{"compound": "AgPdSc₂", "space_group": "P4/mmm, #123", "method": "r2SCAN meta-GGA", "near-Fermi-level density of states (DOS, window half-width ≈ 0.2 eV) [states/eV per atom]": 0.753, "⟨v_F⟩ [10⁵ m/s]": 5.078}